Computed values

| Formula | System | Theory | Remark | Mean bond length in cation plane 1 from the P+ surface [angstrom] | Mean bond length in cation plane 2 from the P+ surface [angstrom] | Mean bond length in cation plane 3 from the P+ surface [angstrom] | Mean bond length in cation plane 4 from the P+ surface [angstrom] | Mean bond length in cation plane 5 from the P+ surface [angstrom] |
|---|---|---|---|---|---|---|---|---|
| slab model of the orthorhombic Pca21 HfO2 (111) surface (free-standing, 5 cation layers) | polar c axis, 1×2 supercell, 3 F⁻ adsorbed on the positive surface and as many O replaced by F on the negative surface per 90 Å² cell | r2SCAN+rVV10 | not checked against measurements | 2.113 | 2.151 | 2.132 | 2.129 | 2.103 |